Simulation summary

compound & symmetry & system & theory & remark & result \\
\hline
Ta3NbW2C3 & #156 & - & DFT-LDA & - & electronic DOS in a window of about ±0.2 eV centered on the Fermi energy 0.361 states/eV per atom \\
MoCu3 & #223 & - & mBEEF & doubtful: it includes the strain energy of another functional's geometry & energy relative to the Pmmn phase 150.8 meV per atom \\
Cr4AgHgSe8 & #216 & - & optPBE-vdW & - & electronic DOS in a window of about ±0.4 eV centered on the Fermi energy 0.349 states/eV per atom; spin polarization around the Fermi energy 66.84 %; largest local spin magnetic moment μ_spin 2.937 μ_B \\
TiTaFeIr & #216 & - & DFT-LDA & - & calculated band gap 0.0 eV \\
Cr2Te2BrI & #25 & opposite spins on successive (010) layers & r2SCAN+rVV10 & - & volume per atom 28 Å^3/atom \\
CdCr2TiO6 & #146 & - & r2SCAN meta-GGA & without LO-TO splitting & maximum zone-center phonon frequency (no LO-TO splitting) 667 cm^-1 \\
Fe6GaSi & #166 & - & PET-OMat-S (machine-learned potential) & - & lowest optical phonon frequency at Γ (imaginary shown as negative) 133.0 cm^-1 \\
BaBiSe2F & #129 & - & DFT (PBEsol) & - & optical transition energy (median) 1.816 eV \\
ZrV2N & #129 & - & vdW-DF-cx & - & electronic DOS in a window of about ±0.2 eV centered on the Fermi energy 0.805 states/eV per atom \\
MgHgPb2As4 & #82 & - & DFT (PBEsol) & - & shear modulus (VRH average) 17.43 GPa; E_VRH 46.59 GPa; c11 61.08 GPa; c12 41.24 GPa; c13 39.93 GPa; c33 63.28 GPa \\
Sn8S4SeTe3 & C2/m & +1% uniaxial strain along [001] & r2SCAN meta-GGA & - & volume per atom 28 Å^3/atom \\
YNi2B2 & #70 & ε_[001] = -2%, uniaxial & HSE06 hybrid DFT & - & electronic DOS in a window of about ±0.2 eV centered on the Fermi energy 0.325 states/eV per atom; strain energy Es 2.318 meV per atom; σ (uniaxial, tension positive) -3.131 GPa \\
TiNbCu4Al2 & #123 & ε_biax = +1% in the (001) plane & DFT (PBEsol) & - & volume per atom 14 Å^3/atom \\
HgZn3S2Se2 & #160 & under biaxial strain of +2% in the (0001) plane, other dimensions fixed & Stillinger-Weber (force field) & - & strain energy Es 8.863 meV per atom; avg. in-plane stress (+ = tension) 3.115 GPa \\
α-nitrogen & #205 & applied [001]–[110] shear of +0.75% & rev-vdW-DF2 & doubtful & hole conductivity effective mass (directional harmonic mean) 7.398 m₀ \\
SrMg2NiF8 & #10 & - & DFT (PBEsol) & - & average nearest-neighbor distance at the 6-coordinate Mg site 2.034 Å \\
B7NAs6 & #119 & - & DFT (PBEsol) & doubtful: the gap is so narrow that the bands may be inverted & conduction-band effective mass 0.29 m₀ \\
Ba2LaSbO6 & #148 & ε_biax = -1.5% in the (0001) plane & DFT-LDA & - & conduction-band effective mass 0.62 m₀ \\
Zr3Ti5Si8 & #6 & - & r2SCAN meta-GGA & - & formation energy -0.8 eV atom⁻¹ \\
LiHfPd2 & #225 & - & SevenNet-0 (machine-learned potential) & - & c11 108.6 GPa; c12 120.6 GPa; c44 19.49 GPa \\
YAu4Mg2 & #139 & - & PET-OMAD-S (machine-learned potential) & - & lowest optical phonon frequency at Γ (imaginary shown as negative) 54.23 cm^-1 \\
tin(IV) fluoride & #15 & at a pressure of 1 GPa & rVV10 & without LO-TO splitting & maximum zone-center phonon frequency (no LO-TO splitting) 502 cm^-1 \\
C5H4Br2OS2 & #15 & - & rVV10 & without LO-TO splitting & maximum zone-center phonon frequency (no LO-TO splitting) 3113 cm^-1 \\
Ti5AgIn4 & #123 & - & SOGGA & - & calculated band gap 0.0 eV \\